With DFT-PBE, we obtain for Pb_{In} in cubic In4Sb3As in P-43m (1/16 substitution) (remark: doubtful) a ΔE_sub of 0.7 eV. With DFT-PBE, we obtain for V substituting for Mo in MoP2 in P63/mmc (1 in 8) a ΔE_sub of 0.1 eV. Calculations on Nb_{Mo} in monoclinic MoAg in P21/m (1/16 substitution) with DFT-r2SCAN (remark: doubtful: it includes the strain energy of another functional's geometry) yield a ΔE_sub of -0.4 eV. Calculations on Br_{S} in trigonal Ga4TeSe2S in P3m1 (1/4 substitution) with PET-OMat-S+D3(BJ) (machine-learned potential) yield a ΔE_sub of 0.5 eV. Calculations on Au_{Zn} in rhombohedral Mg4ZnO5 in R-3m (1/4 substitution) with SevenNet-l3i5 (machine-learned potential) yield a ΔE_sub of 4.3 eV. With revTPSS, we obtain for Pd_{Au} in hexagonal AuAg3 in P63/mmc (1/6 substitution) (remark: doubtful: it includes the strain energy of another functional's geometry) a ΔE_sub of 0.0 eV. With SevenNet-0 (machine-learned potential), we obtain for Zn substituting for Fe (next to 8 Fe) in Fe9Co7 in Pm-3m (1 in 18) a ΔE_sub of 0.2 eV. With DFT-PBEsol, we obtain for Bi_{Mg} (site 2 of 3) in orthorhombic Mg5ZnO6 in Cmmm (1/10 substitution) a ΔE_sub of 7.7 eV.